Simulation summary

Within r2SCAN+rVV10, HfBeB4 (Cmmm) is found to have a D_calc of 7.56 g/cm^3, a formation energy with respect to competing phases of 109 meV/atom, an E_coh of 6.45 eV per atom and a DOS at the Fermi level of 0.13 per eV per atom.